DFT results

HISS run on O vacancy in the vicinity of the a-Al2O3/a-ZrO2 interface, d = 3.0 Å from interface 1 into a-Al2O3, local coordination 3 × Al (remark: one site in one model; the glass itself may hold the carrier; not converged with the cell's size; a lower structure may be missing; the same calculation in HSE06 missed its lab check) finished: (+2/0) charge transition level above the VBM of amorphous ZrO2 = 5.07 eV